DFT results

Formula; Symmetry; System; Theory; Remark; Result
Ge₃Sn; P3̄m1; +1.6% biaxial strain parallel to (0001), zero out-of-plane strain; SevenNet-l3i5 (machine-learned potential); -; wavenumber of the lowest-lying optical phonon at the Brillouin zone centre (negative if imaginary) 34.88 cm^-1
RuRhAl₂; Fm3̄m; in the RuCoAl₂ lattice; MACE-MPA-0 (machine-learned potential); without LO-TO splitting; highest Γ-point phonon frequency 380 cm^-1
CuPt-ordered GaAlAs₂; -; -; DFT-LDA; -; "shear modulus (VRH average) 40.81 GPa; Young's modulus (Voigt–Reuss–Hill average) 102.1 GPa; elastic tensor component C11 128.0 GPa; elastic tensor component C12 41.07 GPa; elastic tensor component C13 31.45 GPa"
Y₂Ru₃Fe₃Si₄; P2/m; -; PET-OMat-S (machine-learned potential); -; ΔH_f -0.61 eV per atom